Computed values

DFT-PBEsol predicts that ordered Ga0.5In1.5O3 (Cm, No. 8) has a mean atomic volume of 12.7 Å³ per atom.

DFT-PBEsol gives TaTiSi2 (R-3m, No. 166) (-2% biaxial strain in the (0001) plane) a mean atomic volume of 16.1 Å³ per atom.

DFT-PBE gives LiCoAl2 (Fm-3m, No. 225) a bulk modulus B0 of 109 GPa.

DFT-PBE gives PtAu (R-3m) a D(E) averaged from about 0.2 eV below to about 0.2 eV above EF of 0.592 states/eV per atom and a mean Fermi velocity ⟨vF⟩ of 6.293 10⁵ m/s.

GFN1-xTB (tight binding) gives PtCo3Si4 (R3, No. 146) an elastic modulus C44 of 57.01 GPa, a νH of 0.346, a polycrystalline longitudinal sound velocity of 5.152 km s⁻¹, a speed of sound (shear waves, polycrystal) of 2.498 km s⁻¹ and an elastic-constant Debye temperature TD of 359.4 K.

DFT-r2SCAN predicts that NbTi3O8 (Pmm2, No. 25) (+1.5% biaxial strain in the (100) plane) has a lattice parameter a of 3.817 Å, a cell length b of 6.167 Å, a unit-cell parameter c of 9.081 Å, a crystal density of 2.832 g cm⁻³, an average nearest-neighbor distance ⟨dNN⟩ of 1.884 Å and a minimum first-shell distance around O of 1.811 Å.

PET-OMAD-S (machine-learned potential) gives GeSi2N4 (Pm, No. 6) (-1.2% biaxial strain in the (100) plane) a strain energy Es of 4.072 meV/atom and an average in-plane normal stress (+ tensile, − compressive) of -4.950 GPa.

HSE06@PBE gives LaYAl2O6 (R32, No. 155) a calculated band gap Eg of 6.55 eV.

DFT-PBE predicts that CdSiNSb (P3m1) (-0.75% uniaxial strain along [1-100]) has a lowest zone-center optical phonon frequency (negative if imaginary) of 66.65 cm⁻¹.

DFT-PBEsol predicts that AuIn2 (R3m, No. 160) (remark: doubtful: it includes the strain energy of another functional's geometry) has a ΔHf of -0.01 eV per atom. Measurements on AuIn2 (Fm-3m) find a formation enthalpy of -0.26 eV/atom (298.15 K).

PBE+U gives Er2Mn3Sb3O14 (C2/m) a mean atomic volume of 12.3 Å³ per atom.

DFT-PBE gives TiMo2NbO8 (C2/m) (remark: not the ground state) an avg. NN distance at the Mo site (6 neighbors) of 2.038 Å.